First-principles data

## monoclinic HfO2 in P21/c, interstitial Ti, net spin 0 μB at charge +4 and 1 μB at charge +3
r²SCAN results
remark: from an extrapolated curve; such barriers missed their lab check, and real ones can be far lower
Eb,n (classical, CC diagram, q = +4 before capture): 1.33 eV